Computed values

We ran RPBE on Ir6 cluster on W(110) (putative global minimum, unreacted with the surface) (remark: the same calculation in r2SCAN+rVV10 missed its lab check) and found that its cluster binding energy per atom vs. separated adatoms on the surface (positive = bound) is 0.16 eV, its E_detach (one atom to an isolated adatom) is 0.19 eV, its formation energy per atom relative to the bulk metal is -0.63 eV, its per-atom atomisation energy of the adsorbed cluster into gas-phase atoms, leaving the clean slab is 7.16 eV, its ΔE of fission into supported clusters of size 4 and 2 is 0.56 eV and its ΔE of fission into supported clusters of size 3 and 3 is 0.63 eV.
We ran ωB97M-V without VV10//ωB97X-D3(BJ) on gaseous ZnCl2(py) (name: dichloro(pyridine)zinc) and found that its μ_tot is 8.40 D.
We ran PBE0-D3(BJ) on r2SCAN+rVV10 geometries on the reaction B-N + HF → B-F + H-N of one molecule with one B-N bond in a-SiBCN containing 8 at.% H (Si28B24N54C8H10 cell) (at one representative 1.51 Å bond, attacked B coordinated to 2 N and 1 C, leaving N coordinated to 1 B and 2 Si at 124° and 140° to that bond) (remark: the glass is a bond-switching model; this glass's gap and easiest reactions may be those of defects) and found that its theoretical band gap E_g at Γ of the pristine host (no molecule present) is 3.82 eV and its theoretical zone-centre energy gap of the cell before the neighbouring molecule reacts is 3.83 eV.
We ran r²SCAN on an O atom (bonded to 1 Ga and 2 Zn; 3.95 Å from the defect) at an O vacancy (charge +2; the missing O was bonded to 1 In and 2 Ga; nearest metals In at 2.0 Å, Ga at 2.7 Å, Ga at 3.0 Å, Ga at 3.2 Å and Ga at 3.7 Å) in reduced-density amorphous InGaZnO4 (ρ = 4.75 g cm⁻³) (remark: not checked against measurements; a learned potential made the glass; includes a lasting rearrangement of the glass; without the cell's charged background, about 0.2 eV higher per unit of positive charge; with the core hole its sign may differ) and found that its initial-state O 1s binding energy relative to the average for oxygen in the defect-free film is -0.28 eV and its initial-state chemical shift of the O 1s XPS binding energy from the same atom's defect-free value is 0.07 eV.
When the gas-phase reaction HfI4 + Si(NH2)(OSiH3)3 → Hf(NHSi(OSiH3)3)I3 + HI (second reactant: a molecular model of an amino group on oxide; surface modeled: silicon oxynitride) is calculated with ωB97X-D3(BJ) (remark: the pair has a much lower bound form, so the molecule may stay on the site instead; the new group bends back onto the metal, which a surface may not allow), the reaction entropy ΔS_r (298 K, 1 bar) is -55.4 J/(mol K) and the zero-point vibrational energy contribution to the heat of reaction is -11.1 kJ/mol.
When the gas-phase reaction MoO2HF → MoO2 + HF is calculated with ωB97M(2)//ωB97M-V (remark: not checked against measurements; the saddle lies below the separated products; the program warned about an electronic state; the products need a change of spin), the enthalpy of activation at 298 K (one step) is 281.4 kJ/mol.
When Rh on W's site in 2H-WS2 (P63/mmc) is calculated with HSE06, the ZPL (e⁻ capture at q = 0) is 0.88 eV, the reorganization energy for electron capture by the q = 0 defect is 0.14 eV, the average vibrational quantum for electron capture by a centre of charge 0 is 20 meV, the lower bound to the Huang-Rhys S factor for electron capture at a centre in charge state 0 is 6.8, the classical NMP barrier (e⁻ capture, initial charge state 0) is 1.01 eV and the luminescence peak if a centre of charge 0 captures an electron radiatively is 0.75 eV.
We ran r2SCAN on r2SCAN+rVV10 geometries on a freestanding ZrO2 membrane with (010) faces and 6 cation layers, derived from the monoclinic P21/c polymorph (2 H2O adsorbed on each surface per 27 Å² cell) (remark: not checked against measurements) and found that its energy measured from the monoclinic (P21/c) bulk and a reservoir of free H2O at 0 K is -49.9 meV per cation.
We ran r2SCAN on HSE06 geometries on C at an interstitial site (C_{i}) in α-aluminum oxide (R-3c) (charge +3, spin 1/2, about C1 symmetry, nucleus: O with 1 C at 1.38 Å and 3 Al at 1.98 to 2.17 Å, 1.38 Å from the atom with the most spin) (remark: a lower, rearranged state exists) and found that its electric quadrupole interaction constant eQV_zz/h of O-17 is -7.90 MHz and its Voronoi spin population of the atom is 0.059 electrons.
We ran B3LYP-D4/C-PCM on the sixth transition state in the aqueous cleavage of the Si-N bond of Si(NH2)3-N(CH3)SiH3 (a cluster model of SiCN) by acid hydrolysis with H3O⁺ (3 further explicit waters, etchant at 1 mol/L, associative path; at this point: H transfer) and found that its Si–N_LG distance (LG: leaving group) is 2.002 Å and its imaginary-mode frequency ν_i (magnitude) is 990 cm-1.
When [Mg(H2PO4)(H2O)5]+ in water (octahedral, singlet, ligand bound by 1 phosphoryl O, protonated at phosphoryl O ×2; ligand, in any protonation state: phosphate) is calculated with ωB97M-V/SMD//B3LYP-D4 with no outer waters, the HOMO eigenvalue is -10.830 eV, the LUMO level (possibly a diffuse orbital) is 0.417 eV, the solvation energy from a continuum solvent model is -385.6 kJ/mol and the dipole moment about the center of mass is 19.24 D.
We ran B2GP-PLYP-D3(BJ)//ωB97X-D3(BJ) on dissociative ionization of gaseous HfCl3(NiPr2) to HfCl3⁺ + NiPr2 + 2e⁻ by electron impact (remark: not checked against measurements) and found that its reaction threshold energy from thermochemistry at 0 K is 12.24 eV.
We ran a collision-limit estimate on r2SCAN-D4//PBE0-D3(BJ) with Lindemann falloff on the gas-phase reaction AlHF2 → AlF2 + H (remark: not checked against measurements) and found that its log10 of the upper-bound rate coefficient in s⁻¹ (300 °C, 100 Pa N2 buffer gas) is -18.6.
When one NH3 molecule in Si42C10O64 model of amorphous silicon oxycarbide containing 9 at.% carbon and no hydrogen (diffusion bottleneck of a single cell, in an Si9O9 ring, centered 2.39 Å from the closest atom of the guest-free glass, closest contact d(H–O) = 2.17 Å) is calculated with r2SCAN+rVV10 (remark: the glass is a bond-switching model; for the intact gas, which may also react with the glass), the distance covered in the barrier-crossing hop is 3.2 Å, the greatest start-to-end displacement of an atom of the glass matrix in the activated hop is 0.4 Å, the energy barrier for that single jump from its higher-energy side at coarser settings is 0.08 eV and the ΔE‡ for that one hop from the deeper to the shallower site (coarser settings) is 0.40 eV.
When gaseous ZrMeCl2⁺ (singlet, cation of: dichloro(methyl)zirconium) is calculated with ωB97X-D3(BJ), the Zr–C distance is 2.119 Å, the zirconium–chlorine distance (centre to ligand) is 2.256 Å, the angle between the Zr–C and Zr–Cl bonds is 104 degrees and the chlorine–zirconium–chlorine angle is 111 degrees.
We ran r2SCAN on HSE06 geometries on interstitial C next to interstitial H in C (Fd-3m) (charge 0, spin 1/2, about Cs symmetry, nucleus: C with 4 C at 1.44 to 1.58 Å, 2.23 Å from the atom with the most spin, mean of 2 alike) and found that its Voronoi spin population of the atom is 0.044 electrons.
We ran PBEsol (partly with r2SCAN force constants) + T-matrix and Boltzmann transport on Al at an interstitial site (Al_{i}) in bixbyite indium(III) oxide (Ia-3) (charge +3, defect conc. 1E20 cm-3, w/o free-carrier scattering) (remark: the same calculation in r2SCAN missed its lab check on dopants that give free carriers; the defect's scattering is probably a little low) and found that its k_L (T = 200 K) is 11.7 W m-1 K-1, its k_L (T = 400 K) is 6.57 W m-1 K-1 and its k_L (T = 600 K) is 4.83 W m-1 K-1.
We ran transition-state theory on r2SCAN+rVV10 on MoCl5 adsorbed on a full inhibitor layer of aniline (bound by aniline → C6H6N* + ½ H2; 2.6 per nm²), less one molecule per cell, on Mo(110) (clean surface) (lateral cell area 1.54 nm², under 10 Pa of gas) (remark: not checked against measurements; with estimated vibrations) and found that its common logarithm of the fraction of sites occupied by the intact molecule at equilibrium at 400 °C, disregarding reactions is 0.0.
We ran r2SCAN-D4//ωB97X-D3(BJ) on the gas-phase dissociative ionization e⁻ + Al(nPr)Cl2 → AlCl2 + nPr⁺ (rearranged) + 2 e⁻ (remark: not checked against measurements) and found that its reaction threshold energy from thermochemistry at 0 K is 10.32 eV.
We ran ωB97M-V/C-PCM//B3LYP-D4 on the cleavage of the Ge–Ge bond in GeHF2-GeH3 (Ge cluster model) by F⁻ in aqueous solution (3 extra explicit H2O, [etchant] = 1 M, associative pathway) (remark: this method missed its lab check; B3LYP-D4 and ωB97M-V disagree, so the saddle may be misplaced; ωB97M-V's barriers for Ge and SiGe are far above those from measured etch rates) and found that its free energy of activation ΔG_act (25 °C, max. rise from reactants or any prior minimum) is 112.0 kJ/mol and its log10 of the reaction rate per bond in 1/s from the Eyring equation at 25 °C with 1 M etchant is -6.8.
We ran PBEsol on r2SCAN+rVV10 geometries on Ruddlesden-Popper Sr2TiO4 with 2 Al for Ti and 1 O vacancy in 4 formula units (lowest arrangement found, stress-free, space group Cmmm, the ideal Ruddlesden-Popper cell's axes a ≤ b) (remark: this method missed its lab check) and found that its ε_∞,aa is 4.45, its b-axis optical permittivity is 4.46 and its optical dielectric constant along the c axis is 4.29.
When the reaction chain-C6* → 2 CCC* on Ru(0001) (chain-C6: a chain of bare carbon atoms) is calculated with RPBE//rev-vdW-DF2 (remark: not checked against measurements), the ΔE of reaction with adsorbates at infinite separation is -0.45 eV.
We ran DD-PBE0 + transition-state theory with r2SCAN prefactors on V_O in a-In-Ga-Zn-O (In:Ga:Zn = 10:1:1) (sample mean) (remark: a learned potential made the glass; not checked against measurements) and found that its activation energy of the defect diffusion coefficient, charge +2, 100–400 °C is 1.27 eV.
When an O atom (bonded to 2 Si at 1.61 to 1.64 Å with an angle of 125°; 2.3 Å into the amorphous SiO2 from the SiO2/ZrO2 interface nearest the channel's lower face) in a stack of ZrO2/SiO2 gate stack on Si(001) is calculated with PBEsol ΔSCF on HSE06 geometries (remark: atoms' shifts narrowly missed their lab check; one small model of the interface), the shift in oxygen 1s binding energy from the average for atoms inside the amorphous SiO2 layer atop the channel is -0.22 eV, the initial-state contribution to the O 1s core-level shift relative to the mean line position inside the amorphous SiO2 on the upper face of the channel is -0.24 eV and the core-hole relaxation part of the O 1s chemical shift with respect to the interior average of the amorphous SiO2 on the channel's upper surface is 0.02 eV.